Computed values

trihafnium tetranitride (Pnma) / GGA-PBEsol / net moment: 0.00 μB/atom
apatite-type Ba₅V₃O₁₂F / r²SCAN / net moment: 0.00 μB/atom